Calculated properties

r2SCAN gives the tetragonal Ga4PtRu2(0 0 1) surface in I4/mmm a γ_surf of 1.19 J/m².
r2SCAN gives the tetragonal Cs4O5Te(1 1 2) surface in I4 a γ_surf of 0.29 J/m².
r2SCAN gives the (4-3-11) surface of Y3As5O12 in R3 (remark: perhaps lowered by a distortion) a γ_surf of 0.72 J/m².
r2SCAN predicts that the triclinic GaMg3Te12Zn8(0 1 0) surface in P1 has a γ_surf of 0.38 J/m².
r2SCAN+rVV10 gives the orthorhombic AgAlCuGaS4(1 0 1) surface in P222_1 a γ_surf of 0.66 J/m².
r2SCAN+rVV10 predicts that the monoclinic BaHf2S6Sn(1 0 1) surface in P2_1/m has a γ_surf of 0.54 J/m².
r2SCAN gives the (111) surface of MnCd5In in P1 a γ_surf of 0.47 J/m².
PBEsol predicts that the cubic Be2Mo(1 1 0) surface in Fd-3m has a γ_surf of 3.44 J/m².